{"compound": "Cl/Si(100)-(2×1) (two Cl per dimer, one on each atom)", "system": "recoil ejection of Cl from the surface, kick 25° from the outward normal at a random open azimuth to the Cl atom, which has 1 Cl-Si bond to the surface and is outermost, 1.18 nm² cell at 0 K, one trajectory after a recoil of 5.119 eV", "method": "r2SCAN molecular dynamics", "atomic-sphere magnetic moment of the Cl at t = 12.07 fs [μB]": 0.00, "atomic-sphere magnetic moment of the Cl at t = 25.04 fs [μB]": 0.00, "atomic-sphere magnetic moment of the Cl at t = 44.82 fs [μB]": 0.00, "atomic-sphere magnetic moment of the Cl at t = 67.36 fs [μB]": 0.46, "atomic-sphere magnetic moment of the Cl at t = 95.19 fs [μB]": 0.50}
{"compound": "clean Cu(110) + 1.4 Cl/nm²", "system": "recoil ejection of Cl from the surface, kick along the outward normal to the Cl atom, which has 2 Cl-Cu bonds to the surface and is outermost, 0.72 nm² cell at 0 K, one trajectory after a recoil of 4.014 eV", "method": "r2SCAN molecular dynamics", "remark": "the fragment may still share charge with the slab where its flight was stopped", "atomic-sphere magnetic moment of the Cl at t = 13.04 fs [μB]": 0.00, "atomic-sphere magnetic moment of the Cl at t = 24.44 fs [μB]": 0.00, "atomic-sphere magnetic moment of the Cl at t = 40.91 fs [μB]": 0.00, "atomic-sphere magnetic moment of the Cl at t = 57.68 fs [μB]": 0.00, "atomic-sphere magnetic moment of the Cl at t = 81.7 fs [μB]": 0.36}